Within r²SCAN+D3(BJ), AuPSeS in P1 is found to have a mean distance from Se to its nearest neighbour of 2.241 Å.